First-principles data

Indium replacing scandium (InSc) in Sc4ZrN4 (space group I4/m, #87) (1-in-16 replacement) was studied in DFT-HSE06, where its near-Fermi-level density of states (DOS, window half-width ≈ 0.4 eV) equals 0.283 states/eV per atom.
The neutral hafnium self-interstitial (Hf_i) in Hf2NbAl (space group Cmcm, #63) (32-site supercell) was studied in SOGGA11, where its near-Fermi-level density of states (DOS, window half-width ≈ 0.4 eV) equals 0.900 states/eV per atom.